We ran r²SCAN+rVV10 shifted to the HSE06 gap on C10H11NOS (P-1) and found that its direct absorption edge (α = 1 μm⁻¹) is 4.93 eV, its calculated absorption threshold measured from the band-gap energy is 0.13 eV, its direct absorption edge (α = 10 μm⁻¹) is 5.07 eV, its 589 nm absorption coefficient due to k-conserving transitions is 0.00 per μm and its ideal solar cell efficiency for a 0.5 μm thick absorber with direct absorption only is 0.0 %.